Simulation summary

formula; case; functional; remark; result
amorphous gallium zinc oxide with an atomic Ga:Zn ratio of 5:1; "O atom (neighbours Ga at 1.84 Å (which has 4 O), Ga at 1.89 Å (4 O), Ga at 1.92 Å (4 O); 2.33 Å from the defect) at an O vacancy (charge +2; the missing O was bonded to 3 Ga; nearest metals Ga at 1.9 Å, Ga at 2.2 Å, Ga at 2.3 Å, Ga at 3.0 Å and Ga at 3.5 Å), broadening of 1 eV, energy axis shifted so the ZnO peak matches experiment"; r²SCAN with half a core hole; "not checked against measurements; a learned potential made the glass"; "O K-edge XANES peak height (absolute cross section, peak 1 of 2) 1.19 Mb; σ_abs at O K-edge peak 2 of 2 0.46 Mb"
amorphous In-Ga-Zn-O (In:Ga:Zn = 4:1:1); O atom (neighbours Ga at 1.80 Å (which has 4 O), In at 2.08 Å (5 O), In at 2.11 Å (6 O)), defect-free quenched configuration #5, spectral broadening 1 eV, measured ZnO peak used as the energy calibration standard; r²SCAN with half a core hole; "not checked against measurements; a learned potential made the glass"; "O K-edge XANES peak height (absolute cross section, peak 1 of 2) 1.23 Mb; σ_abs at O K-edge peak 2 of 2 1.00 Mb"
amorphous indium zinc oxide with an atomic In:Zn ratio of 1:2; O atom (neighbours Zn at 1.98 Å (which has 4 O), Zn at 2.04 Å (4 O), Zn at 2.06 Å (4 O), In at 2.17 Å (6 O)), defect-free quenched configuration #7, spectral broadening 1 eV, measured ZnO peak used as the energy calibration standard; r²SCAN with half a core hole; "not checked against measurements; a learned potential made the glass"; "O K-edge XANES peak height (absolute cross section, peak 1 of 2) 1.34 Mb; σ_abs at O K-edge peak 2 of 2 0.55 Mb"
amorphous In-Ga-Zn oxide (In:Ga:Zn = 2:3:1); "O atom (of a hydroxyl; neighbours In at 2.15 Å (which has 6 O), In at 2.24 Å (6 O), In at 2.39 Å (5 O); H at 0.981 Å; 0.98 Å from the defect) at interstitial H (charge +1; as a hydroxyl; nearest metals Ga at 2.6 Å, In at 2.6 Å, Ga at 2.7 Å, In at 2.8 Å and In at 3.0 Å), 1 eV broadening, energy scale calibrated to ZnO's measured peak"; r²SCAN with a full core hole; "not checked against measurements; a learned potential made the glass"; "O K-edge XANES peak height (absolute cross section, peak 1 of 2) 1.27 Mb; σ_abs at O K-edge peak 2 of 2 0.40 Mb"
amorphous indium zinc oxide with an atomic In:Zn ratio of 1:1; "O atom (neighbours In at 2.02 Å (which has 5 O), In at 2.05 Å (5 O), Zn at 2.09 Å (5 O), Zn at 2.33 Å (5 O); 2.54 Å from the defect) at an O vacancy (charge +2; the missing O was bonded to 3 In and 1 Zn; nearest metals Zn at 1.8 Å, In at 2.5 Å, In at 2.7 Å, In at 2.7 Å and Zn at 3.0 Å), broadening of 1 eV, energy axis shifted so the ZnO peak matches experiment"; r²SCAN with half a core hole; "not checked against measurements; a learned potential made the glass; includes a lasting rearrangement of the glass"; "O K-edge XANES peak height (absolute cross section, peak 1 of 4) 0.84 Mb; σ_abs at O K-edge peak 2 of 4 0.97 Mb; photoabsorption cross-section σ at the 3rd of 4 O K-edge peaks 0.86 Mb; photoabsorption cross-section σ at O K-edge peak 4 of 4 0.44 Mb"
amorphous In-Ga-Zn-O (In:Ga:Zn = 1:4:1); "O atom (neighbours Ga at 1.92 Å (which has 4 O), Zn at 1.95 Å (4 O), Ga at 2.00 Å (5 O), Ga at 2.01 Å (4 O); 2.87 Å from the defect) at an O vacancy (charge 0; the missing O was bonded to 2 Ga; nearest metals Ga at 1.7 Å, Ga at 1.7 Å, Zn at 2.7 Å, Ga at 2.9 Å and Zn at 3.1 Å), broadening of 1 eV, energy axis shifted so the ZnO peak matches experiment"; r²SCAN with a full core hole; "not checked against measurements; a learned potential made the glass"; "O K-edge XANES peak height (absolute cross section, peak 1 of 2) 1.20 Mb; σ_abs at O K-edge peak 2 of 2 0.86 Mb"
amorphous In-Ga-Zn-O (In:Ga:Zn = 1:3:2); "O atom (neighbours Ga at 1.80 Å (which has 4 O), Ga at 1.86 Å (4 O), Zn at 2.05 Å (5 O); 3.01 Å from the defect) at an O vacancy (charge 0; the missing O was bonded to 1 In and 2 Ga; nearest metals Ga at 1.8 Å, In at 1.8 Å, Ga at 2.8 Å, Ga at 3.3 Å and Zn at 3.3 Å), broadening of 1 eV, energy axis shifted so the ZnO peak matches experiment"; r²SCAN with a full core hole; "not checked against measurements; a learned potential made the glass"; "O K-edge XANES peak height (absolute cross section, peak 1 of 4) 0.92 Mb; σ_abs at O K-edge peak 2 of 4 0.68 Mb; photoabsorption cross-section σ at the 3rd of 4 O K-edge peaks 0.82 Mb; photoabsorption cross-section σ at O K-edge peak 4 of 4 0.47 Mb"
amorphous In-Ga-Zn-O (In:Ga:Zn = 2:1:3); "O atom (neighbours Zn at 1.94 Å (which has 5 O), Zn at 2.01 Å (4 O), In at 2.21 Å (6 O), In at 2.21 Å (5 O); 3.73 Å from the defect) at an O vacancy (charge 0; the missing O was bonded to 1 Ga and 3 Zn; nearest metals Ga at 1.6 Å, Zn at 1.7 Å, Zn at 1.9 Å, Zn at 2.4 Å and Zn at 3.4 Å), broadening of 1 eV, energy axis shifted so the ZnO peak matches experiment"; LAK with a full core hole on r²SCAN geometries; "not checked against measurements; a learned potential made the glass"; "O K-edge XANES peak height (absolute cross section, peak 1 of 3) 0.87 Mb; σ_abs at O K-edge peak 2 of 3 0.94 Mb; photoabsorption cross-section σ at the 3rd of 3 O K-edge peaks 0.38 Mb"
amorphous gallium zinc oxide with an atomic Ga:Zn ratio of 1:1; "O atom (neighbours Ga at 1.82 Å (which has 4 O), Ga at 1.94 Å (3 O), Ga at 1.96 Å (5 O); 2.8 Å from the defect) at an O vacancy (charge 0; the missing O was bonded to 3 Ga; nearest metals Ga at 1.5 Å, Ga at 1.7 Å, Ga at 2.7 Å, Zn at 3.1 Å and Zn at 3.2 Å), broadening of 1 eV, energy axis shifted so the ZnO peak matches experiment"; LAK with a full core hole on r²SCAN geometries; "not checked against measurements; a learned potential made the glass"; "O K-edge XANES peak height (absolute cross section, peak 1 of 3) 1.14 Mb; σ_abs at O K-edge peak 2 of 3 0.57 Mb; photoabsorption cross-section σ at the 3rd of 3 O K-edge peaks 0.43 Mb"
amorphous InGaZnO₄ with a low mass density of 4.75 g cm⁻³; O atom (neighbours Ga at 1.93 Å (which has 5 O), Zn at 2.09 Å (4 O), Zn at 2.09 Å (4 O), In at 2.17 Å (6 O)), defect-free quenched configuration #7, spectral broadening 1 eV, measured ZnO peak used as the energy calibration standard; r²SCAN with a full core hole; "not checked against measurements; a learned potential made the glass"; "O K-edge XANES peak height (absolute cross section, peak 1 of 3) 1.12 Mb; σ_abs at O K-edge peak 2 of 3 0.71 Mb; photoabsorption cross-section σ at the 3rd of 3 O K-edge peaks 0.39 Mb"
amorphous In-Ga-Zn-O (In:Ga:Zn = 2:2:1); O atom (neighbours Ga at 1.82 Å (which has 4 O), Ga at 2.06 Å (5 O), Zn at 2.06 Å (4 O), In at 2.25 Å (6 O)), defect-free quenched configuration #7, spectral broadening 1 eV, measured ZnO peak used as the energy calibration standard; r²SCAN with a full core hole; "not checked against measurements; a learned potential made the glass"; "O K-edge XANES peak height (absolute cross section, peak 1 of 4) 1.17 Mb; σ_abs at O K-edge peak 2 of 4 0.75 Mb; photoabsorption cross-section σ at the 3rd of 4 O K-edge peaks 0.62 Mb; photoabsorption cross-section σ at O K-edge peak 4 of 4 0.50 Mb"
amorphous In-Zn oxide (In:Zn = 2:1); "O atom (neighbours In at 2.10 Å (which has 4 O), In at 2.11 Å (5 O), In at 2.17 Å (5 O); 1.89 Å from the defect) at an O vacancy (charge +2; the missing O was bonded to 2 In and 1 Zn; nearest metals In at 2.4 Å, Zn at 2.6 Å, In at 2.8 Å, In at 3.0 Å and In at 3.1 Å), 1 eV broadening, energy scale calibrated to ZnO's measured peak"; r²SCAN with a full core hole; "not checked against measurements; a learned potential made the glass"; "O K-edge XANES peak height (absolute cross section, peak 1 of 3) 1.28 Mb; σ_abs at O K-edge peak 2 of 3 0.65 Mb; photoabsorption cross-section σ at the 3rd of 3 O K-edge peaks 0.51 Mb"
amorphous indium gallium oxide with an atomic In:Ga ratio of 1:5; O atom (neighbours Ga at 1.80 Å (which has 4 O), Ga at 1.83 Å (4 O), Ga at 2.00 Å (5 O)), defect-free quenched configuration #7, spectral broadening 1 eV, measured ZnO peak used as the energy calibration standard; r²SCAN with half a core hole; "not checked against measurements; a learned potential made the glass"; "O K-edge XANES peak height (absolute cross section, peak 1 of 2) 0.96 Mb; σ_abs at O K-edge peak 2 of 2 1.16 Mb"
amorphous In-Ga-Zn-O (In:Ga:Zn = 3:1:1); "O atom (of a hydroxyl; neighbours Zn at 1.96 Å (which has 4 O), Zn at 2.06 Å (4 O), In at 2.22 Å (6 O); H at 0.984 Å; 0.98 Å from the defect) at interstitial H (charge +1; as a hydroxyl; nearest metals Zn at 2.4 Å, Zn at 2.4 Å, In at 2.7 Å, In at 2.9 Å and Ga at 3.0 Å), broadening of 1 eV, energy axis shifted so the ZnO peak matches experiment"; r²SCAN with half a core hole; "not checked against measurements; a learned potential made the glass"; "O K-edge XANES peak height (absolute cross section, peak 1 of 2) 1.54 Mb; σ_abs at O K-edge peak 2 of 2 0.59 Mb"
amorphous indium zinc oxide with an atomic In:Zn ratio of 1:5; O atom (neighbours Zn at 1.96 Å (which has 4 O), Zn at 2.00 Å (4 O), Zn at 2.12 Å (4 O), In at 2.24 Å (6 O)), defect-free quenched configuration #6, spectral broadening 1 eV, measured ZnO peak used as the energy calibration standard; r²SCAN with a full core hole; "not checked against measurements; a learned potential made the glass"; "O K-edge XANES peak height (absolute cross section, peak 1 of 2) 0.82 Mb; σ_abs at O K-edge peak 2 of 2 0.99 Mb"
amorphous indium gallium oxide with an atomic In:Ga ratio of 1:1; "O atom (neighbours Ga at 1.90 Å (which has 4 O), Ga at 1.94 Å (4 O), Ga at 2.03 Å (6 O), In at 2.38 Å (6 O); 3.9 Å from the defect) at an O vacancy (charge +2; the missing O was bonded to 3 Ga; nearest metals Ga at 2.2 Å, Ga at 2.2 Å, Ga at 2.8 Å, Ga at 2.9 Å and Ga at 3.5 Å), broadening of 1 eV, energy axis shifted so the ZnO peak matches experiment"; LAK with a full core hole on r²SCAN geometries; "not checked against measurements; a learned potential made the glass"; "O K-edge XANES peak height (absolute cross section, peak 1 of 2) 1.42 Mb; σ_abs at O K-edge peak 2 of 2 0.86 Mb"